- oxygen adsorbed on a single atomic layer of beryllium on cobalt (0001) subjected to -4.5% strain: PET-MAD (a learned potential) ΔE_ads(O, θ = 1/4 ML) -5.11 eV, differential O adsorption energy from 1/4 to 1/2 ML -5.13 eV, ΔE_ads(O, 1/2 → 1 ML) -2.85 eV, surface-normal vibrational wavenumber of O at 1/4 ML 517 cm⁻¹
- oxygen on Th(111): the mean of r²SCAN and BEEF-vdW ΔE_ads(O, θ = 1/4 ML) -5.42 eV, differential O adsorption energy from 1/4 to 1/2 ML -5.37 eV, ΔE_ads(O, 1/2 → 1 ML) -5.38 eV, work-function change Δφ at 1/4 monolayer -0.0034 eV, surface-normal vibrational wavenumber of O at 1/4 ML 350 cm⁻¹, surface–subsurface layer swap energy with adsorbed O 0.00 eV/atom
- oxygen chemisorbed on a one-atom-thick rhenium overlayer on the (0001) face of osmium: the mean of r²SCAN and BEEF-vdW ΔE_ads(O, θ = 1/4 ML) -3.45 eV, differential O adsorption energy from 1/4 to 1/2 ML -3.32 eV, ΔE_ads(O, 1/2 → 1 ML) -3.02 eV, work-function change Δφ at 1/4 monolayer -0.017 eV, surface-normal vibrational wavenumber of O at 1/4 ML 537 cm⁻¹, surface–subsurface layer swap energy with adsorbed O 0.27 eV/atom
- oxygen adlayer on a Ni(111) slab strained by +2.7%: the mean of r²SCAN and BEEF-vdW ΔE_ads(O, θ = 1/4 ML) -2.50 eV, differential O adsorption energy from 1/4 to 1/2 ML -1.65 eV, ΔE_ads(O, 1/2 → 1 ML) -0.204 eV, surface–subsurface layer swap energy with adsorbed O 0.00 eV/atom
- oxygen on +6%-strained Al_ML/Ir/Re(0001): PET-MAD (a learned potential) ΔE_ads(O, θ = 1/4 ML) -5.09 eV, differential O adsorption energy from 1/4 to 1/2 ML -5.89 eV, ΔE_ads(O, 1/2 → 1 ML) -6.60 eV, surface-normal vibrational wavenumber of O at 1/4 ML 451 cm⁻¹
- oxygen chemisorbed on a one-atom-thick rhenium overlayer on the (0001) face of technetium: the mean of r²SCAN and BEEF-vdW ΔE_ads(O, θ = 1/4 ML) -3.43 eV, differential O adsorption energy from 1/4 to 1/2 ML -3.36 eV, ΔE_ads(O, 1/2 → 1 ML) -2.89 eV, work-function change Δφ at 1/4 monolayer 0.16 eV, surface-normal vibrational wavenumber of O at 1/4 ML 546 cm⁻¹, surface–subsurface layer swap energy with adsorbed O -0.21 eV/atom
- O on Be–Ni–Be(0001) under +7% strain: PET-MAD (a learned potential) ΔE_ads(O, θ = 1/4 ML) -5.53 eV, differential O adsorption energy from 1/4 to 1/2 ML -5.84 eV, ΔE_ads(O, 1/2 → 1 ML) -5.31 eV, surface-normal vibrational wavenumber of O at 1/4 ML 458 cm⁻¹
- oxygen on a monolayer of Os on Ag on Au(111): r²SCAN (VASP) ΔE_ads(O, θ = 1/4 ML) -4.36 eV, differential O adsorption energy from 1/4 to 1/2 ML -3.60 eV, ΔE_ads(O, 1/2 → 1 ML) -2.21 eV, surface-normal vibrational wavenumber of O at 1/4 ML 386 cm⁻¹
- oxygen adsorbed on a single atomic layer of magnesium on platinum (111) subjected to +8.3% strain: PET-MAD (a learned potential) ΔE_ads(O, θ = 1/4 ML) -5.31 eV, differential O adsorption energy from 1/4 to 1/2 ML -4.96 eV, ΔE_ads(O, 1/2 → 1 ML) -3.75 eV, surface-normal vibrational wavenumber of O at 1/4 ML 399 cm⁻¹
- atomic oxygen on the Ti(0001) surface: r²SCAN (our DFT code, free layers: 2, k points: 12, layers: 4, vacuum ang: 20) ΔE_ads(O, θ = 1/4 ML) -6.39 eV, work-function change Δφ at 1/4 monolayer -0.28 eV
- oxygen adlayer on an Au(111) slab strained by +1.5%: the mean of r²SCAN and BEEF-vdW ΔE_ads(O, θ = 1/4 ML) -0.18 eV, differential O adsorption energy from 1/4 to 1/2 ML 0.522 eV, ΔE_ads(O, 1/2 → 1 ML) 1.66 eV, work-function change Δφ at 1/4 monolayer 0.64 eV, surface-normal vibrational wavenumber of O at 1/4 ML 353 cm⁻¹, surface–subsurface layer swap energy with adsorbed O 0.00 eV/atom
- atomic oxygen on the Ta(110) surface: r²SCAN (our DFT code, free layers: 2, k points: 12, layers: 4, vacuum ang: 18) ΔE_ads(O, θ = 1/4 ML) -5.29 eV, work-function change Δφ at 1/4 monolayer -0.44 eV